DFT results

[r2SCAN-D4/SMD//B3LYP-D4] aqueous cleavage of the Si-O bond of Si(CH3)2-O in the ring Si(CH3)2O(SiH2O)3 (a cluster model of a low-k organosilicate) by acid hydrolysis with H3O⁺, 3 further explicit waters, etchant at 1 mol/L, associative path (remark: this method missed its lab check; a structure keeps a stray imaginary mode; probably too high, as the hydronium must stay beside the bond): Gibbs free energy of the intermediate (adduct) relative to the separated reactants at 25 °C = 105.3 kJ/mol